{"formula": "In2Ti2O7", "sg": "C2/m", "case": "+1% biaxial strain in the (001) plane", "xc": "mBJ", "theoretical band gap [eV]": 4.50}
{"formula": "Ta4Ni", "sg": "I4/m", "xc": "HSEsol", "theoretical band gap [eV]": 0.00}
{"formula": "SnSi7C3Ge5", "sg": "R3m", "case": "+1.5% shear strain between [1-100] and [11-20]", "xc": "DFT-LDA", "theoretical band gap [eV]": 0.00}
{"formula": "cotunnite-type CaF₂", "xc": "RS-DDH", "theoretical band gap [eV]": 12.25, "observed": "CaF2 (Fm-3m): band gap 12.6 eV"}
{"formula": "Ge₂In₂S₅", "sg": "P3̄m1", "xc": "OFR2", "theoretical band gap [eV]": 0.48}
{"formula": "LaSH", "sg": "P6̄m2", "case": "under 6 GPa pressure", "xc": "evGW0@r2SCAN", "theoretical band gap [eV]": 3.60}
{"formula": "Ta5Nb4", "sg": "Fmmm", "case": "-1.5% uniaxial strain along [010]", "xc": "GGA-PBEsol", "theoretical band gap [eV]": 0.00}
{"formula": "delafossite LaCuO₂", "case": "biaxially strained by +3% in the (112̄0) plane", "xc": "HSE", "theoretical band gap [eV]": 3.84}
{"formula": "MnCrB₄", "sg": "P6/mmm", "xc": "r²SCAN", "theoretical band gap [eV]": 0.00}
{"formula": "Ga₂CrTeO₈", "sg": "Cmmm", "xc": "HSE", "theoretical band gap [eV]": 2.11}
{"formula": "cubic GeTe", "case": "under 4 GPa pressure", "xc": "HSE", "remark": "doubtful: the result may have an error that comes from the set-up or the analysis", "theoretical band gap [eV]": 0.29, "observed": "GeTe (R3m) at ambient pressure: optical gap 0.8 eV (crystalline, approximate absorption edge, probably Burstein-shifted above the true gap)"}
{"formula": "Y₄SnBiS₂", "sg": "P2/m", "xc": "HSE03", "theoretical band gap [eV]": 0.00}
{"formula": "B8 MgTe", "case": "biaxially strained by +1.5% in the (0001) plane", "xc": "M06-SX", "theoretical band gap [eV]": 1.60, "observed": "unstrained MgTe (phase not stated): band gap 3.49 eV"}
{"formula": "Al₅GaPBi₂Sb₃", "sg": "Cm", "xc": "GGA-PBEsol", "theoretical band gap [eV]": 0.16}
{"formula": "HfSiGe₂", "sg": "Amm2", "xc": "r2SCAN+rVV10", "theoretical band gap [eV]": 0.00}
{"formula": "Sn₂BiNbO₆", "sg": "R3", "case": "+4.5% axial strain along [112̄0] at fixed cross-section", "xc": "evGW@r2SCAN", "theoretical band gap [eV]": 3.70}
{"formula": "GdScCu₄", "sg": "Pmna", "xc": "GGA-PBEsol", "theoretical band gap [eV]": 0.00}
{"formula": "Ga4NAs3", "sg": "P3m1", "case": "on the lattice of Ga4NP3", "xc": "HSE", "theoretical band gap [eV]": 0.00}
{"formula": "Bi₂Te₃", "sg": "R3̄m", "case": "under 1 GPa pressure", "xc": "HSE", "theoretical band gap [eV]": 0.00, "observed": "Bi2Te3 (R-3m) at ambient pressure: band gap 0.14 eV (298 K, indirect)"}
{"formula": "tetragonal MoB", "case": "under 10 GPa pressure", "xc": "HSE", "theoretical band gap [eV]": 0.00, "observed": "MoB (α, I41/amd) at ambient pressure: band gap 0 eV (metallic, no gap)"}
{"formula": "CaLa₂PbO₆", "sg": "R3̄", "xc": "HSE", "theoretical band gap [eV]": 4.21}
{"formula": "Cd₃NbAu₄", "sg": "P4/mmm", "xc": "HSE", "theoretical band gap [eV]": 0.00}
{"formula": "Bi8SeS5Te6", "sg": "Pm", "xc": "LC-ωPBE", "remark": "doubtful: differences from other cells or methods may come from unequal k-meshes, smearings or other settings", "theoretical band gap [eV]": 4.71}
{"formula": "Ga4N2AsSb", "sg": "P3m1", "xc": "HSE", "theoretical band gap [eV]": 0.00}